Calculated properties

Crystal & Space group & System & Theory & Remark & Highest zone-center phonon [cm-1] \\
\hline
ordered InP$_{0.5}$As$_{0.5}$ & R3m & under biaxial strain of +3% in the (0001) plane, other dimensions fixed & GFN1-xTB (tight binding) & without LO-TO splitting & 316 \\
Ba$_{2}$MnSe$_{6}$Ti & P-3m1 & under biaxial strain of +2.25% in the (0001) plane, other dimensions fixed & DFT-r2SCAN & not the ground state; without LO-TO splitting & 296 \\
orthorhombic lanthanum scandium oxide & Pnma & (001)-plane biaxial strain: -0.8% & DFT-r2SCAN & without LO-TO splitting & 680 \\
ordered Sn$_{0.5}$Ge$_{0.2}$Si$_{0.3}$ & Imm2 & under biaxial strain of -2.4% in the (100) plane, other dimensions fixed & DFT-PBEsol & without LO-TO splitting & 427 \\